compound	symmetry	theory	lowest direct exciton binding energy [eV]	energy of the first bright exciton [eV]
RbTlCuAuI4	C2	HSE06+BSE	1.273	2.617